Calculated properties

[rigid-ion Morse (force field)] Ge2O8SiZr in P2/m, No. 10: mixing energy relative to ZrGe3O8 and ZrSi3O8 in the P2/m structure = 7.072 meV/atom